Simulation summary

According to HSE, NiGe2O6 (#136) has a computed direct band gap of 1.61 eV. According to GGA-PBEsol, LiAgIn2Te4 (#82) (temperature: 300) has a c-axis lattice thermal conductivity at 300 K (BTE, PBEsol) of 2.16 W/m-K. According to r²SCAN, the (130) surface of LaSiSb (Cmcm) has a surface energy σ of 0.8 J/m^2. According to r²SCAN, the (104) surface plane of Os5Al3 (#123) has a WF of 5.0 eV. At the r²SCAN level, In2GaC (P21/c) shows a magnetization M of 0.0 μ_B/atom. At the r²SCAN level, MgHfH4 (#166) shows a V/N of 10 Å³/atom. According to HSE, Ba6Sr3Pb3Cu6Sn6Sb2S32 (#1) has a formation energy from the elements of -1.0 eV atom⁻¹. According to r²SCAN, ScCu3Al2 (#194) has a spectral width of the hyperbolic region of 0.10 eV, a chroma C* of 2, a lightness L* of 80, a CIELAB a* of 1, a CIELAB b* of 1 and a lowest principal plasma energy of 2.65 eV. At the r2SCAN+rVV10 level, SnBiSb (#129) shows a magnetization M of 0.0 μ_B/atom. At the HSE06 with independent particles, at long wavelengths level, NaCl-type ZnS (wavelength: 193) shows a static refractive index (HSE06, independent-particle approximation) of 2.75 and a long-wavelength birefringence in the independent-particle approximation with HSE06 bands of 0.000. Experimentally, ZnS (phase not stated) has a refractive index of 2.36 (at 600 nm). Experimentally, ZnS (wurtzite, P63mc) has a size of the birefringence of 0.02. According to r²SCAN, Ag2HfO3 (R3c) has a V/N of 15 Å³/atom. At the HSE level, IrPSe (#198) shows a formation energy from the elements of -0.8 eV atom⁻¹.